Q: What does r2SCAN+SOC give for GaPtCoTi (space group #216)?
A: The spin-only magnetisation is 0.42 T.

Q: What does r2SCAN+SOC give for Zn$_4$CrV (space group #216)?
A: The spin-only magnetisation is 0.11 T.

Q: What does r2SCAN+SOC give for Fe2CoAl (space group F-43m)?
A: The spin-only magnetisation is 1.53 T.

Q: What does r2SCAN+SOC give for MoNi$_3$Te$_4$ (space group #215)?
A: The spin-only magnetisation is 0.10 T.

Task: estimate the r2SCAN+SOC result for ZnRh$_2$Fe (space group #225).
Answer: spin-only magnetisation 0.97 T

Task: estimate the r2SCAN+SOC result for Al$_2$EuSe$_2$S$_2$ (space group #66).
Answer: spin-only magnetisation 0.48 T

Task: estimate the r2SCAN+SOC result for PdCo$_4$Hf (space group #216).
Answer: spin-only magnetisation 0.95 T

Task: estimate the r2SCAN+SOC result for Ti3Co20B6 (space group Fm-3m).
Answer: spin-only magnetisation 0.96 T
Experiment gives Ti3Co20B6 (phase not stated) a saturation moment per atom of 0.469 μB (4.2 K, at 1.8 T).

Q: What does r2SCAN+SOC give for Fe$_3$Ta (space group #225)?
A: The spin-only magnetisation is 1.31 T.

Task: estimate the r2SCAN+SOC result for IrFeMnV (space group #216).
Answer: spin-only magnetisation 1.11 T

Task: estimate the r2SCAN+SOC result for AlIrRuFe (space group #216).
Answer: spin-only magnetisation 0.90 T

Q: What does r2SCAN+SOC give for Mn$_2$Ti$_3$ (space group #123)?
A: The spin-only magnetisation is 0.23 T.